the gas-phase addition MoO2I2 + CH3OH → MoO(CH3O)(OH)I2 / transition-state theory with Eckart tunneling on CCSD(T)//ωB97X-D3(BJ) (remark: not checked against measurements; may be far slower at low pressure; its basis overbinds saddles with such heavy atoms, so the barrier is probably too low) / log₁₀ of the rate coefficient in cm³ molecule⁻¹ s⁻¹ at 100 °C in the high-pressure limit: -24.6 / log₁₀ of the rate coefficient in cm³ molecule⁻¹ s⁻¹ at 200 °C in the high-pressure limit: -22.6 / log₁₀ of the rate coefficient in cm³ molecule⁻¹ s⁻¹ at 300 °C in the high-pressure limit: -21.2 / log₁₀ of the rate coefficient in cm³ molecule⁻¹ s⁻¹ at 400 °C in the high-pressure limit: -20.2
perovskite SrTiO3 with 1 Mg and 2 Nb both substituting for Ti per 8 formula units, 0 K clamped monodomain response, lowest-energy atomic arrangement found, zero-stress geometry in P1, axes apc ≤ bpc ≤ cpc / DFT (LDA) (remark: the same calculation in r2SCAN+rVV10 missed its lab check; functionals disagree over twofold along one direction; the cell is polar, so this may be a frozen ferroelectric's response; omits the quantum motion that keeps real SrTiO3 non-polar) / smallest principal component of the static permittivity tensor: 68.7 / intermediate principal static relative permittivity: 298 / largest eigenvalue of the static dielectric tensor: 327